First-principles data

According to PBEsol on HSE06 geometries, the complex formed by boron on a lattice site and chromium in an interstitial position in diamond cubic Si (charge +1, spin 2, about Cs symmetry, nucleus: Si with 4 Si at 2.36 to 2.42 Å and 1 Cr at 2.82 Å, 2.82 Å from the atom with the most spin, mean of 2 alike) (remark: the isotropic part lacks core polarization) has a ²⁹Si Fermi contact term of -1.39 MHz and an anisotropic ²⁹Si hyperfine constant b (A∥ = a + 2b) of -1.77 MHz.

According to RPBE on rescaled r2SCAN geometries, the W_Cu + O_i defect complex in cubic Cu (space group Fm-3m) (108-site supercell, 3.11 Å apart, sharing 3 host neighbours, O beside 6 Cu) (remark: not checked against measurements) has a binding energy E_b (positive values indicate an attractive interaction) of -0.185 eV.